Computed values

crystal; symmetry; system; functional; remark; result
dried a-SiO₂ slab with a free OH coverage of 1.4 nm⁻² and strained Si exposed at the surface; -; "Xe atom (in FXe; bonded to F, and to O of the surface) of reacted XeF2 (split into FXe (on O) and F (on Si)), coverage 0.69 per nm²"; HSE06 ΔSCF on r²SCAN+rVV10 geometries; "its lab check passed, but had no case like this; one small patch, and a learned potential made the glass; the surface is metastable, as it has a lower form; other products may be lower; less sure, as electrons probably drifted into a level that the hole pulls down"; core-level Xe 3d5/2 binding energy (from the vacuum level of the adsorbate-free surface, calibrated to one measured line) 678.61 eV
the aqueous cleavage of the In-P bond of In(OH)2(H2O)-PH2 (a cluster model of InP) by OH⁻; -; 3 further explicit waters, etchant at 1 mol/L, hydrolysis; DLPNO-CCSD(T)/CBS//B3LYP-D4 plus ωB97M-V/SMD solvation; "this method missed its lab check; includes the metal's uptake of water; the metal may hold too few waters"; "Gibbs energy of the reactant complex relative to the separated reactants (25 °C) -38.4 kJ/mol; Gibbs energy of the first transition state relative to the separated reactants (In-O forms and In-P breaks, 25 °C) 78.4 kJ/mol; Gibbs energy of the intermediate relative to the separated reactants (with the bond broken and no new group other than water on the metal, 25 °C) 60.6 kJ/mol; Gibbs energy of the second transition state relative to the separated reactants (H transfer, 25 °C) 64.2 kJ/mol; Gibbs energy of the product complex relative to the separated reactants (25 °C) -9.2 kJ/mol"
single Ca vacancy at the Ca-terminated (311) surface of C15 Al₂Ca; -; ideal cut, lowest-energy termination; r²SCAN + transition-state theory with r²SCAN vibrations; "this method missed its lab check on pure metals' adatoms; its lowest form is Al vacancy plus Al on Ca's site; a lower path may exist; this ideal face wouldn't be stable in equilibrium"; "log10 of the defect's own diffusion coefficient in cm²/s at 300 °C (along [0-11]) -12.6; log10 of the surface mass-transport diffusivity δD in cm³/s at 100 °C (along [0-11], stoichiometric crystal) -38.0; log10 of the surface mass-transport diffusivity δD in cm³/s at 300 °C (along [0-11], stoichiometric crystal) -28.5; log10 of the surface mass-transport diffusivity δD in cm³/s at 400 °C (along [0-11], stoichiometric crystal) -25.9"
CH₂CH* → CH₂* + CH* step on the Ni-terminated (100) facet of δ-Ni₂Si, indexed with b < a < c; -; -; harmonic transition-state theory on rev-vdW-DF2; this method missed its lab check on barriers; "log10 of the forward rate constant in s⁻¹ (200 °C) -0.1; log10 of the forward rate constant in s⁻¹ (300 °C) 2.2; log10 of the forward rate constant in s⁻¹ (400 °C) 3.8; log10 of the backward rate constant in s⁻¹ (300 °C, per site at unit coverages) 8.6"
amorphous Al₂O₃ with 7.2×10¹⁴ OH/cm²; -; "reaction BuNH2 → C4H10N* + H* (by N-H scission; BuNH2 = butylamine), 1.11 nm² cell"; rev-vdW-DF2//r²SCAN+rVV10; "r2SCAN+rVV10 missed its lab check on barriers; one patch of a glass that a learned potential made; the slab has a lower form"; "activation barrier (from the adsorbed state) 1.30 eV; transition-state energy (relative to the separated reactants) -0.27 eV"
formation of [Cu(C₂H₇NO)(OH)(H₂O)₂]⁺(aq) from [Cu(C₂H₇NO)(H₂O)₄]²⁺(aq) with release of H⁺ and H₂O into solution; -; ligand, in any protonation state: ethanolamine; ωB97M-V/C-PCM//B3LYP-D4 with no outer waters and a literature proton hydration energy; the same calculation in ωB97M-V/SMD missed its lab check; pKa at 25 °C 4.7
In-Ga-Zn oxide (amorphous, 5:1:3 metal atomic ratio); -; "O atom (bonded to 1 In, 1 Ga and 2 Zn; 2.97 Å from the defect) at an O vacancy (charge +2; the missing O was bonded to 1 Ga and 2 Zn; nearest metals Zn at 2.4 Å, Ga at 2.5 Å, Zn at 2.7 Å, Zn at 3.0 Å and Zn at 3.4 Å)"; r2SCAN; "such values missed their lab check; a learned potential made the glass; includes a lasting rearrangement of the glass"; "quadrupole coupling C_Q of ¹⁷O -1.93 MHz; field-gradient asymmetry η 0.53"
rutile TiO2; -; (111) film strained 50% of the way to the lattice of RuO2, space group C2/m, the ideal rutile cell's axes a ≤ b; LDA; "the same calculation in PBEsol on the r2SCAN+rVV10 structure missed its lab check; its symmetry isn't settled"; "optical permittivity along a 7.49; optical permittivity along b 7.49; optical permittivity along c 8.81"
charge-compensated Sr-doped tetragonal Hf₀.₅Zr₀.₅O₂ (P42/nmc) with Sr on 3.12% of cation sites and vacancies on 1.56% of O sites; -; clamped to the polar phase's (001) plane at +1% biaxial strain, in its own lowest orientation, one quasi-random Zr16Hf15SrO63 cell; r²SCAN+rVV10; the tetragonal cell is distorted, and is tetragonal only on average; "effective coordination number of O 3.2; mean bond length of O 2.133 Å"
In-Ga-Zn oxide (amorphous, 1:1:2 metal atomic ratio); -; "Ga atom (bonded to 4 O; 3.97 Å from the defect) at an O vacancy (charge 0; the missing O was bonded to 2 Ga and 1 Zn; nearest metals Ga at 1.5 Å, Ga at 1.8 Å, Ga at 3.2 Å, Zn at 3.3 Å and Zn at 3.4 Å)"; r2SCAN; "not checked against measurements; a learned potential made the glass; includes a lasting rearrangement of the glass; with the core hole its sign may differ"; "initial-state Ga 1s binding-energy shift (relative to its element's mean in the defect-free film) -0.21 eV; initial-state Ga 1s binding-energy shift (relative to the same atom without the defect) -0.03 eV"
cleavage of the Si–O bond of SiH₃-OH by HF in the presence of H₃O⁺ in water; -; 3 further explicit waters, etchant at 1 mol/L, its parts already together, associative path; PBE0-D3(BJ)/SMD//B3LYP-D4; this method missed its lab check; "Gibbs energy of the reactant complex relative to the separated reactants (25 °C) 21.3 kJ/mol; Gibbs energy of the first transition state relative to the separated reactants (Si-F forms and 3 H transfers, 25 °C) 45.6 kJ/mol; Gibbs energy of the intermediate relative to the separated reactants (adduct, 25 °C) 10.7 kJ/mol; Gibbs energy of the second transition state relative to the separated reactants (Si-O breaks and H transfer, 25 °C) 11.3 kJ/mol; Gibbs energy of the product complex relative to the separated reactants (25 °C) 6.1 kJ/mol"
ZrO₂ + 3.12 at.% Ba (cation basis), orthorhombic Pbca, antipolar, with 1.56% of O sites empty to balance the dopant charge; -; clamped to the polar phase's (001) plane at +1% biaxial strain, in its own lowest orientation, one quasi-random Zr31BaO63 cell; r²SCAN+rVV10; not checked against measurements; energy relative to the polar Pca21 film -18.7 meV per formula unit
C-type scandium(III) oxide; -; chromium interstitial; DD-RSH-CAM; -; "distance from the Cr atom to its nearest neighbour, O (charge +4) 1.86 Å; distance from the Cr atom to its nearest neighbour, O (charge +3) 1.98 Å; distance from the Cr atom to its nearest neighbour, O (charge +2) 2.03 Å; distance from the Cr atom to its nearest neighbour, O (charge +1) 2.12 Å; distance from the Cr atom to its nearest neighbour, O (charge 0) 2.16 Å"
wurtzite Al₀.₆₇Sc₀.₃₃N co-doped with Ca on 4.17% of cation sites and O on 4.17% of anion sites; -; stress-free, one quasi-random Al30Sc16Ca2N46O2 cell; r2SCAN; not checked against measurements; "lattice constant a 3.303 Å; lattice constant c 4.977 Å"
SiH₃OH* dissociation into SiH₃* and OH* on Ru(101̄5); -; -; rev-vdW-DF2; "this method missed its lab check; it probably has a faster way to split; only an estimate, as no saddle converged; a reactant or product has no intact minimum"; energy of the transition state relative to the gas-phase reactant -1.68 eV
gas-phase dissociative electron attachment e⁻ + B(iPr)Cl2 → B(iPr)Cl⁻ + Cl; -; -; B2GP-PLYP-D3(BJ)//ωB97X-D3(BJ); not checked against measurements; thermochemical threshold energy at 0 K 4.56 eV
HN(CH3)2 adsorbed on N/Ti-terminated TiN(100); -; -; r²SCAN+rVV10//rev-vdW-DF2; the same calculation in rev-vdW-DF2 missed its lab check on binding energies; "harmonic free energy of adsorption at 10 Pa (200 °C) 0.14 eV; harmonic free energy of adsorption at 10 Pa (300 °C) 0.40 eV; harmonic free energy of adsorption at 10 Pa (400 °C) 0.64 eV"
process e⁻ + SiO(OH)₂ → SiO(OH) + OH⁻ (dissociative attachment, gas phase); -; -; PBE0-D3(BJ)//ωB97X-D3(BJ); not checked against measurements; thermochemical threshold energy at 0 K 3.63 eV
IrCl_ads → Ir_ads + Cl_ads on the (111) surface of iridium; -; -; rev-vdW-DF2; this method puts whole depositions too far uphill; reaction energy (each species adsorbed separately) 0.87 eV
the gas-phase reaction Mo(NMe2)4 → MoH(NMe2)3 + MeN=CH2; -; -; r²SCAN-D4//PBE0-D3(BJ); "not checked against measurements; a ground state's spin is unsure"; reaction enthalpy at 298 K 171.0 kJ/mol
gas-phase reaction Al(N(CH3)2)2(iPr-amd) → Al(CH3CH(CH3)NC(CH3)NCHCH3)(N(CH3)2)2 + CH3; -; iPr-amd: N,N'-diisopropylacetamidinate; optB88-vdW//PBE0-D3(BJ); not checked against measurements; reaction enthalpy at 298 K 296.4 kJ/mol
saddle point for the gas-phase MoO₂F₂ + Zn(C₂H₅)₂ → MoO₂(C₂H₅)F + Zn(C₂H₅)F ligand-exchange reaction; -; singlet path; ωB97X-D3(BJ); -; "magnitude of the imaginary frequency 82 cm-1; total Hirshfeld charge on the first reactant's atoms -0.02 e"
indium zinc oxide (amorphous, 1 In per 3 Zn); -; "Zn atom (neighbours O at 1.91, 1.92 and 2.00 Å; nearest metal Zn at 3.00 Å; 2.01 Å from the defect) at an O vacancy (charge +1; the missing O was bonded to 1 In and 3 Zn; nearest metals Zn at 1.9 Å, Zn at 2.0 Å, Zn at 2.4 Å, In at 2.6 Å and Zn at 3.1 Å)"; r2SCAN; "a learned potential made the glass; it may ionize in a larger cell; this form is never the stable one in HSE06"; "net s spin on the atom (in its PAW sphere) 0.029 electrons; net p spin on the atom (in its PAW sphere) 0.032 electrons; net d spin on the atom (in its PAW sphere) 0.007 electrons"
SiF₂CH₃ adsorbed on Si-terminated TiSi₂(111) (Strukturbericht C54); -; -; rev-vdW-DF2; -; "shortest bond from adsorbate Si to surface Ti 2.70 Å; shortest bond from adsorbate Si to surface Si 2.87 Å; C-H bond length within the adsorbate 1.10 Å; C-Si bond length within the adsorbate 1.88 Å; Si-F bond length within the adsorbate 1.64 Å"
Au adatom on a free-standing graphene monolayer with one missing C atom; -; -; RPBE on r²SCAN+rVV10 geometries; not checked against measurements; barrier to pass through the sheet from where it lands 2.72 eV
wurtzite-structure GaN with 50% of its cation sites occupied by Sc; -; (0001) film at 0% biaxial strain, one quasi-random Ga24Sc24N48 cell, lowest unconstrained path found for polarization reversal in 48 formula units; PBEsol; not checked against measurements; switching barrier 60.3 meV per formula unit
monoclinic hafnium dioxide; P2₁/c, no. 14; hafnium-site chromium, charge -2, spin 2, about C1 symmetry, nucleus: Cr with 4 O at 1.98 to 2.13 Å, part of the defect and with the most spin; r²SCAN on HSE06 geometries; -; net spin on the atom (in its Voronoi cell) 3.668 electrons
Ga + Re system (two neutral atoms in free space); -; lowest electronic state found; scalar-relativistic r²SCAN; -; "energy of the next electron configuration found above the lowest (1.1 Å apart) 0.41 eV; energy of the next electron configuration found above the lowest (1.2 Å apart) 0.26 eV; energy of the next electron configuration found above the lowest (1.3 Å apart) 0.75 eV; energy of the next electron configuration found above the lowest (1.4 Å apart) 0.10 eV; energy of the next electron configuration found above the lowest (1.5 Å apart) 0.87 eV; energy of the next electron configuration found above the lowest (2 Å apart) 0.84 eV"
Ge–H bond cleavage by F⁻ in the germanium cluster model GeH(GeH₃)₂–H in aqueous solution; -; 2 further explicit waters, etchant at 1 mol/L, direct path with no adduct; ωB97M-V/SMD//B3LYP-D4; "this method missed its lab check; the change with temperature is unreliable; ωB97M-V's barriers for Ge and SiGe are far above those from measured etch rates"; "Gibbs energy barrier at 80 °C (largest rise from the reactants or any minimum reached first) 174.3 kJ/mol; log10 of the Eyring rate per bond in s⁻¹ (80 °C, 1 mol/L of etchant) -12.9"
an extra Na atom in amorphous In2O3; -; Fermi level at mid-gap; DD-PBE0 on r²SCAN geometries; "not checked against measurements; a learned potential made the glass"; most stable charge state 1 e
Ga₂O₃ in the amorphous phase; -; Ga atom (bonded to 5 O at 1.87 to 2.06 Å), defect-free, quenched sample 2; r2SCAN; "such values missed their lab check; a learned potential made the glass"; "quadrupole coupling C_Q of ⁷¹Ga 10.0 MHz; field-gradient asymmetry η 0.80"
B₂LaRh₃; P6/mmm, no. 191; r2SCAN structure; r²SCAN with spin–orbit coupling + Boltzmann transport with a constant mean free path; "the same calculation in r2SCAN missed its lab check; so anisotropic that a polycrystal's value can lie far from the mean"; "ordinary weak-field Hall coefficient at 295 K (negative if electron-like) (field along a) 2.26 ×10⁻¹⁰ m³/C; ordinary weak-field Hall coefficient at 295 K (negative if electron-like) (field along c) 6.62 ×10⁻¹⁰ m³/C; ordinary weak-field Hall coefficient at 295 K (negative if electron-like) (averaged over directions) 3.71 ×10⁻¹⁰ m³/C"